Computed values

Within r2SCAN+U, Bi₂NiPtO₆ (R3) is found to have a gravimetric heat capacity at constant volume (298 K) of 0.264 kJ/(kg K).

Mg₆GeO₈ (Fm-3m) was studied in DFT-r2SCAN, where its ⟨ε_static⟩ equals 8.7, its mean polar optical phonon energy equals 88 meV and its average phonon energy equals 51 meV.